Relaxed structures from a DFT study of these cases:
- a layer of atomic F on the Co/Si-terminated CoSi2(110) surface; 9.9 F atoms/nm²
- subsurface interstitial F under the Co/Si-terminated CoSi2(110) surface
- inward diffusion of F at the Co/Si-terminated CoSi2(110) surface
- outward diffusion of F at the Co/Si-terminated CoSi2(110) surface
- the transition state for diffusion of F into the Co/Si-terminated CoSi2(110) surface

They can include metastable forms, forms that only their symmetry keeps from distorting, and reference structures, such as a clean host or a free molecule. Many lattices were held, and may come from another functional. Learned potentials proposed many of the starting structures, and made any amorphous part.

A slab (24 Co, 8 F and 48 Si atoms), relaxed in rev-vdW-DF2 with the first 24 atoms held:
80
Lattice="9.2596 0 0 -3.0865 8.73 0 0 0 23" pbc="T T F"
Si 0.772 1.091 5.5
Co 3.086 1.091 5.5
Si 5.401 1.091 5.5
Co 0 3.274 5.5
Si 2.315 3.274 5.5
Si 6.945 3.274 5.5
Si -0.772 5.456 5.5
Si 3.858 5.456 5.5
Co 6.173 5.456 5.5
Si 0.772 7.639 5.5
Co 3.086 7.639 5.5
Si 5.402 7.639 5.5
Co 0 0 7.39
Si 2.315 0 7.39
Si 6.945 0 7.39
Si -0.772 2.183 7.39
Si 3.858 2.183 7.39
Co 6.173 2.183 7.39
Si 0.772 4.365 7.39
Co 3.087 4.365 7.39
Si 5.401 4.365 7.39
Si -2.315 6.548 7.39
Co 0 6.548 7.39
Si 2.315 6.548 7.39
Co 3.066 7.592 9.158
Si 0.757 1.076 9.314
Co 3.064 1.104 9.344
Si 5.407 1.092 9.266
Co 0.005 3.283 9.291
Si 2.333 3.29 9.319
Si 6.94 3.269 9.283
Si 3.888 5.407 9.27
Si -0.769 5.481 9.318
Co 6.193 5.458 9.332
Si 0.734 7.663 9.259
Si 5.422 7.663 9.28
Si 2.123 6.268 10.954
Co 9.247 0.004 11.24
Si 3.813 2.181 11.241
Co 6.161 2.177 11.161
Si -0.726 2.253 11.174
Si 0.725 4.297 11.228
Si 5.433 4.381 11.232
Si 6.936 6.539 11.245
Co 0.013 6.6 11.249
F 3.26 7.641 11.194
Si 2.293 0.046 11.275
Co 3.115 4.379 11.282
Si 7.159 0.326 11.864
Si 5.305 1.226 13.082
Si 6.957 3.269 13.082
Si -0.787 5.477 13.118
Si 0.939 7.714 13.064
Si 0.743 1.08 13.186
Co 0.022 3.309 13.163
Si 2.331 3.283 13.169
Co 6.172 5.433 13.24
Si 3.868 5.477 13.194
Si 5.469 7.588 13.21
Co 3.036 1.076 13.309
Co 3.391 8.2 13.982
Si 8.364 2.12 14.844
Co 0.098 6.697 14.777
Co 6.161 2.042 14.939
Si 2.334 6.527 14.923
Si 5.457 4.157 14.968
Co 3.045 4.427 15.012
Si 0.768 4.517 14.952
Si -2.21 6.605 15.015
Co 6.026 8.722 15.003
Si 3.952 2.178 15.058
Si -1.001 8.722 15.119
Si 6.478 0.225 16.167
F 3.002 2.772 16.343
F 4.819 4.894 16.343
F 0.29 4.035 16.456
F 7.137 5.952 16.523
F 2.583 0.222 16.672
F 4.894 8.558 16.829
F 2.465 8.427 17.387

A slab (24 Co, 8 F and 48 Si atoms), relaxed in rev-vdW-DF2 with the first 24 atoms held:
80
Lattice="9.2596 0 0 -3.0865 8.73 0 0 0 23" pbc="T T F"
Si 0.772 1.091 5.5
Co 3.086 1.091 5.5
Si 5.401 1.091 5.5
Co 0 3.274 5.5
Si 2.315 3.274 5.5
Si 6.945 3.274 5.5
Si -0.772 5.456 5.5
Si 3.858 5.456 5.5
Co 6.173 5.456 5.5
Si 0.772 7.639 5.5
Co 3.086 7.639 5.5
Si 5.402 7.639 5.5
Co 0 0 7.39
Si 2.315 0 7.39
Si 6.945 0 7.39
Si -0.772 2.183 7.39
Si 3.858 2.183 7.39
Co 6.173 2.183 7.39
Si 0.772 4.365 7.39
Co 3.087 4.365 7.39
Si 5.401 4.365 7.39
Si -2.315 6.548 7.39
Co 0 6.548 7.39
Si 2.315 6.548 7.39
Si 0.777 1.102 9.27
Co 3.086 1.081 9.317
Si 5.393 1.075 9.252
Co 0.005 3.278 9.278
Si 2.314 3.269 9.279
Si 6.96 3.294 9.251
Si -0.766 5.457 9.284
Si 3.863 5.457 9.276
Co 6.174 5.462 9.321
Si 0.769 7.631 9.287
Co 3.081 7.627 9.284
Si 5.395 7.634 9.267
Si 6.955 0.015 11.129
Co 6.161 2.205 11.1
Co -3.073 8.728 11.145
Si 2.314 0.01 11.22
Si -0.752 2.202 11.165
Si 3.813 2.17 11.218
Si 0.786 4.369 11.161
Co 3.098 4.361 11.164
Si 5.412 4.389 11.224
Co -0.013 6.544 11.187
Si 6.936 6.515 11.241
Si 2.323 6.562 11.187
Si 5.332 1.037 12.879
Si 6.971 3.247 13.004
Si 3.84 5.509 12.997
Si 0.801 7.648 12.998
Si 5.386 7.599 12.963
Si 0.703 1.077 13.085
Co 0.056 3.34 13.108
Si 2.373 3.281 13.124
Si -0.772 5.482 13.127
Co 3.126 7.684 13.094
Co 3.01 1.052 13.264
Co 6.161 5.412 13.292
Co 6.261 1.768 14.704
Si 8.413 2.169 14.751
Co 3.308 4.436 14.802
Co 0.066 6.716 14.836
Co 5.767 8.712 14.812
Si 4.014 2.206 14.928
Si 0.947 4.578 14.858
Si 1.961 0.025 15.019
Si 5.621 3.985 15.004
Si -2.277 6.675 14.955
Si 2.304 6.867 15.109
F 3.321 5.93 16.19
Si 6.167 0.192 16.257
F 0.57 3.999 16.359
F 3.426 2.413 16.453
F 1.97 0.412 16.602
F 6.002 4.128 16.578
F 6.936 6.403 16.562
F 4.635 8.306 16.574
F 5.607 0.311 17.762

A slab (24 Co, 8 F and 48 Si atoms), relaxed in rev-vdW-DF2 with the first 24 atoms held:
80
Lattice="9.2596 0 0 -3.0865 8.73 0 0 0 23" pbc="T T F"
Si 0.772 1.091 5.5
Co 3.086 1.091 5.5
Si 5.401 1.091 5.5
Co 0 3.274 5.5
Si 2.315 3.274 5.5
Si 6.945 3.274 5.5
Si -0.772 5.456 5.5
Si 3.858 5.456 5.5
Co 6.173 5.456 5.5
Si 0.772 7.639 5.5
Co 3.086 7.639 5.5
Si 5.402 7.639 5.5
Co 0 0 7.39
Si 2.315 0 7.39
Si 6.945 0 7.39
Si -0.772 2.183 7.39
Si 3.858 2.183 7.39
Co 6.173 2.183 7.39
Si 0.772 4.365 7.39
Co 3.087 4.365 7.39
Si 5.401 4.365 7.39
Si -2.315 6.548 7.39
Co 0 6.548 7.39
Si 2.315 6.548 7.39
Si 0.788 1.127 9.237
Co 3.091 1.07 9.325
Si 5.401 1.086 9.251
Co 0.015 3.296 9.292
Si 2.33 3.27 9.287
Si 6.951 3.302 9.255
Si -0.752 5.446 9.262
Si 3.856 5.437 9.28
Si 0.756 7.614 9.31
Co 3.072 7.607 9.266
Si 5.392 7.695 9.292
Co 6.156 5.484 9.362
Si -2.222 6.697 10.985
Si 6.937 0.01 11.06
Co 6.194 2.205 11.118
Si 2.299 6.501 11.132
Si 2.338 0.025 11.247
Co -0.009 0.191 11.16
Si 3.871 2.156 11.207
Si -0.743 2.308 11.198
Si 0.812 4.345 11.214
Co 3.127 4.326 11.196
Co -0.044 6.499 11.227
Si 5.459 4.351 11.279
F 6.321 6.809 12.66
Si 5.374 0.991 12.868
Si 3.908 5.488 13.017
Si 0.805 7.559 13.048
Co 3.064 7.598 12.961
Si 7.06 3.076 13.093
Si 0.871 1.058 13.154
Si 2.51 3.234 13.177
Co 0.206 3.268 13.214
Si -0.705 5.334 13.182
Si 5.059 8.337 13.239
Co 3.13 1.006 13.288
Co 6.179 5.083 13.676
Co 6.521 1.358 14.712
Si -0.691 2.102 14.848
Co 3.591 4.341 14.828
Co 0.156 6.538 14.879
Si 1.19 4.409 14.973
Si 2.49 6.457 14.952
Si -0.925 8.567 14.983
Si 4.184 1.967 15.056
Co 5.994 8.646 15.106
Si 5.846 3.604 15.273
Si -2.171 6.457 15.267
Si 3.229 8.409 16.222
F 1.773 0.439 16.484
F 0.878 3.846 16.489
F 3.835 1.754 16.64
F 4.805 7.909 16.655
F 6.234 3.771 16.84
F -2.101 6.233 16.878
F 2.552 8.434 17.682

A slab (24 Co, 8 F and 48 Si atoms), relaxed in rev-vdW-DF2 with the first 24 atoms held:
80
Lattice="9.2596 0 0 -3.0865 8.73 0 0 0 23" pbc="T T F"
Si 0.772 1.091 5.5
Co 3.086 1.091 5.5
Si 5.401 1.091 5.5
Co 0 3.274 5.5
Si 2.315 3.274 5.5
Si 6.945 3.274 5.5
Si -0.772 5.456 5.5
Si 3.858 5.456 5.5
Co 6.173 5.456 5.5
Si 0.772 7.639 5.5
Co 3.086 7.639 5.5
Si 5.402 7.639 5.5
Co 0 0 7.39
Si 2.315 0 7.39
Si 6.945 0 7.39
Si -0.772 2.183 7.39
Si 3.858 2.183 7.39
Co 6.173 2.183 7.39
Si 0.772 4.365 7.39
Co 3.087 4.365 7.39
Si 5.401 4.365 7.39
Si -2.315 6.548 7.39
Co 0 6.548 7.39
Si 2.315 6.548 7.39
Si 5.416 1.077 9.225
Si 0.756 1.076 9.291
Co 3.064 1.077 9.34
Co -0.011 3.255 9.309
Si 2.282 3.31 9.277
Si 6.942 3.285 9.273
Si -0.779 5.451 9.274
Si 3.862 5.486 9.255
Co 6.17 5.471 9.317
Si 0.768 7.621 9.285
Co 3.094 7.658 9.282
Si 5.426 7.66 9.3
Si 3.947 2.334 10.911
Si 7.007 0.006 11.137
Co 6.137 2.198 11.134
Co 3.058 4.476 11.146
Co 0.069 0.017 11.24
Si -0.766 2.201 11.23
Si 0.722 4.324 11.205
Si 5.396 4.426 11.228
Co -0.009 6.494 11.182
Si 6.931 6.509 11.243
Si 2.321 6.613 11.169
Si -0.748 8.664 11.231
F 3.016 2.264 12.695
Si 5.352 0.955 12.834
Si 0.841 7.569 12.992
Si 5.401 7.558 13.022
Co 3.153 7.668 13.049
Si 6.843 3.171 13.086
Si -0.838 5.477 13.12
Si 3.837 5.496 13.094
Si 2.1 3.71 13.213
Si 0.595 0.986 13.307
Co -0.063 3.298 13.268
Co 6.126 5.361 13.282
Co 2.955 0.68 13.881
Co 5.97 1.613 14.775
Co -0.155 6.85 14.813
Si 8.184 2.088 14.86
Co 5.473 8.661 14.931
Si 5.409 3.95 14.978
Co 3.099 4.475 14.96
Si 2.178 6.615 14.954
Si 0.626 4.687 15.092
Si 6.834 6.531 15.085
Si 3.79 2.172 15.433
Si -1.513 8.704 15.452
Si 2.789 8.587 16.214
F 6.217 3.948 16.414
F 0.403 4.057 16.587
F 6.245 6.362 16.599
F 4.354 8.158 16.682
F 1.647 0.312 17.034
F 3.498 2.276 17.031
F 2.065 8.605 17.657

A slab (24 Co, 8 F and 48 Si atoms), relaxed in rev-vdW-DF2 with the first 24 atoms held:
80
Lattice="9.2596 0 0 -3.0865 8.73 0 0 0 23" pbc="T T F"
Si 0.772 1.091 5.5
Co 3.086 1.091 5.5
Si 5.401 1.091 5.5
Co 0 3.274 5.5
Si 2.315 3.274 5.5
Si 6.945 3.274 5.5
Si -0.772 5.456 5.5
Si 3.858 5.456 5.5
Co 6.173 5.456 5.5
Si 0.772 7.639 5.5
Co 3.086 7.639 5.5
Si 5.402 7.639 5.5
Co 0 0 7.39
Si 2.315 0 7.39
Si 6.945 0 7.39
Si -0.772 2.183 7.39
Si 3.858 2.183 7.39
Co 6.173 2.183 7.39
Si 0.772 4.365 7.39
Co 3.087 4.365 7.39
Si 5.401 4.365 7.39
Si -2.315 6.548 7.39
Co 0 6.548 7.39
Si 2.315 6.548 7.39
Si 0.779 1.101 9.261
Co 3.086 1.093 9.323
Si 5.398 1.084 9.26
Co 0.009 3.278 9.293
Si 2.323 3.284 9.297
Si 6.952 3.281 9.265
Si -0.771 5.45 9.278
Si 3.855 5.447 9.293
Co 6.167 5.448 9.31
Si 0.773 7.645 9.275
Co 3.078 7.624 9.274
Si 5.393 7.623 9.251
Si 6.942 0.015 11.112
Co 6.152 2.203 11.136
Co 6.167 8.728 11.119
Si 2.296 0.022 11.217
Si -0.766 2.224 11.176
Si 0.785 4.373 11.185
Co 3.109 4.353 11.213
Si 5.414 4.385 11.227
Si 2.351 6.54 11.182
Si 6.948 6.512 11.203
Co -0.002 6.556 11.155
Si 3.805 2.156 11.251
Si 5.325 1.057 12.922
Si 5.374 7.527 12.892
Si 0.843 7.668 12.908
Si 0.626 1.105 13.034
Si 6.975 3.199 13.055
Si 2.356 3.257 13.113
Si -0.75 5.543 13.121
Si 3.848 5.453 13.138
Co 3.131 7.701 13.052
Co 0.061 3.394 13.177
Co 6.202 5.383 13.244
Co 2.968 1.025 13.337
Co 5.572 8.708 14.704
Co 6.314 1.6 14.788
Si 8.429 2.189 14.802
Co 0.027 6.944 14.765
Si 5.446 3.876 14.888
Co 3.118 4.336 14.918
Si 2.355 6.514 14.933
Si -2.281 6.637 14.939
Si 1.682 0.117 15.004
Si 0.785 4.658 14.98
Si 4.107 1.56 15.281
Si 3.22 8.467 16.142
F 3.272 2.699 16.244
F 4.772 7.776 16.335
F 3.907 0.29 16.392
F 1.466 0.763 16.493
F 5.733 4.169 16.469
F 0.176 4.312 16.466
F 6.952 6.331 16.535
F 2.946 8.596 17.728

A slab (24 Co, 8 F and 48 Si atoms), relaxed in rev-vdW-DF2 with the first 24 atoms held:
80
Lattice="9.2596 0 0 -3.0865 8.73 0 0 0 23" pbc="T T F"
Si 0.772 1.091 5.5
Co 3.086 1.091 5.5
Si 5.401 1.091 5.5
Co 0 3.274 5.5
Si 2.315 3.274 5.5
Si 6.945 3.274 5.5
Si -0.772 5.456 5.5
Si 3.858 5.456 5.5
Co 6.173 5.456 5.5
Si 0.772 7.639 5.5
Co 3.086 7.639 5.5
Si 5.402 7.639 5.5
Co 0 0 7.39
Si 2.315 0 7.39
Si 6.945 0 7.39
Si -0.772 2.183 7.39
Si 3.858 2.183 7.39
Co 6.173 2.183 7.39
Si 0.772 4.365 7.39
Co 3.087 4.365 7.39
Si 5.401 4.365 7.39
Si -2.315 6.548 7.39
Co 0 6.548 7.39
Si 2.315 6.548 7.39
Si 0.729 7.665 9.22
Si 0.749 1.079 9.306
Co 3.068 1.075 9.33
Si 5.394 1.098 9.252
Si 2.315 3.245 9.268
Co 0.001 3.282 9.288
Si 6.946 3.289 9.278
Si 3.885 5.419 9.259
Si -0.767 5.469 9.31
Co 6.19 5.477 9.34
Co 3.11 7.639 9.302
Si 5.424 7.65 9.275
Si 2.185 6.508 10.892
Co 6.191 2.177 11.123
Co 3.091 4.213 11.118
Si 2.275 0.02 11.246
Si 6.924 0.022 11.175
Si 3.84 2.109 11.25
Si -0.752 2.219 11.195
Si 0.756 4.34 11.169
Si 5.447 4.357 11.249
Co 0.023 6.579 11.211
Co 6.126 8.721 11.226
Si 6.938 6.531 11.264
F 3.236 5.903 12.264
Si 1.107 7.723 12.883
Si 5.458 1.115 12.97
Si 0.751 1.108 13.149
Si 2.386 3.214 13.144
Co 0.054 3.344 13.135
Si 6.959 3.293 13.059
Si -0.744 5.514 13.117
Si 5.38 7.737 13.128
Co 3.082 0.971 13.335
Co 6.199 5.495 13.304
Si 4.081 5.85 13.927
Co 3.276 8.056 14.154
Co 0.205 6.944 14.647
Co 6.247 1.944 14.835
Si 8.422 2.229 14.838
Si 0.775 4.635 14.91
Co 9.019 0.068 14.967
Si 4.032 2.169 15.001
Co 3.045 4.309 15.021
Si -2.105 6.711 14.967
Si 5.515 4.094 15.086
Si 2.02 0.111 15.173
Si 2.294 6.451 15.387
Si 6.493 0.273 16.244
F 3.137 2.696 16.363
F 0.077 4.195 16.351
F -2.047 6.259 16.532
F 5.539 4.473 16.673
F 2.344 0.337 16.758
F 4.92 8.584 16.86
F 2.521 8.698 17.562

A slab (24 Co, 8 F and 48 Si atoms), relaxed in rev-vdW-DF2 with the first 24 atoms held:
80
Lattice="9.2596 0 0 -3.0865 8.73 0 0 0 23" pbc="T T F"
Si 0.772 1.091 5.5
Co 3.086 1.091 5.5
Si 5.401 1.091 5.5
Co 0 3.274 5.5
Si 2.315 3.274 5.5
Si 6.945 3.274 5.5
Si -0.772 5.456 5.5
Si 3.858 5.456 5.5
Co 6.173 5.456 5.5
Si 0.772 7.639 5.5
Co 3.086 7.639 5.5
Si 5.402 7.639 5.5
Co 0 0 7.39
Si 2.315 0 7.39
Si 6.945 0 7.39
Si -0.772 2.183 7.39
Si 3.858 2.183 7.39
Co 6.173 2.183 7.39
Si 0.772 4.365 7.39
Co 3.087 4.365 7.39
Si 5.401 4.365 7.39
Si -2.315 6.548 7.39
Co 0 6.548 7.39
Si 2.315 6.548 7.39
Si 2.296 3.251 9.239
Si 3.877 5.475 9.25
Si 0.768 1.097 9.265
Co 3.076 1.053 9.32
Si 5.388 1.098 9.272
Co -0.016 3.269 9.295
Si 6.939 3.289 9.281
Si -0.747 5.458 9.306
Co 6.199 5.479 9.302
Si 0.779 7.617 9.302
Si 5.402 7.649 9.274
Co 3.085 7.654 9.279
Co 3.101 4.335 10.986
Co 0.025 0.024 11.156
Si 6.945 0.013 11.152
Si 3.809 2.134 11.211
Si -0.762 2.236 11.225
Co 6.163 2.199 11.16
Si 0.76 4.35 11.203
Si 5.432 4.413 11.2
Si 6.937 6.514 11.242
Co -0.015 6.561 11.217
Si 2.358 6.56 11.191
Si 2.319 0.031 11.28
Si 5.302 1.06 12.929
F 3.164 4.29 12.92
Si 5.38 7.59 12.909
Si 0.851 7.65 12.992
Si 0.641 1.076 13.114
Si 6.9 3.246 13.095
Co 3.125 7.675 13.107
Co 0.043 3.376 13.25
Si -0.778 5.519 13.161
Co 6.136 5.411 13.324
Co 2.968 1.031 13.521
Si 2.163 3.103 13.95
Si 3.99 5.752 13.925
Co 6.17 1.716 14.8
Si 8.33 2.152 14.814
Co -0.052 6.931 14.823
Co 5.576 8.701 14.783
Si -2.332 6.661 15.023
Si 5.481 4.015 15.103
Si 0.698 4.734 15.131
Si 1.71 0.088 15.177
Si 2.192 6.709 15.24
Si 4.005 2.142 15.335
Co 3.076 4.507 15.482
Si 6.091 0.007 16.279
F 0.022 4.231 16.544
F 6.217 4.071 16.56
F 6.58 6.466 16.603
F 4.578 8.191 16.59
F 1.593 0.618 16.711
F 3.635 2.051 16.923
F 5.559 0.124 17.797
